r2SCAN meta-GGA predicts that an interstitial hydrogen atom (H$_{\mathrm{i}}$) in 4H-SiC in P6$_{3}$mc (4H structure, net charge -1) (remark: such values missed their lab check) has a ΔE$_{B}$(C 1s) relative to the perfect crystal (initial state, mean of 6 atoms 2.2 Å from the defect centre) of -0.57 eV, a C 1s XPS binding energy shift from the pristine host (initial-state approximation, one atom 3.7 Å away from the defect center) of -0.49 eV and a C 1s XPS binding energy shift from the pristine host (initial-state approximation, one atom 3.8 Å away from the defect center) of -0.46 eV.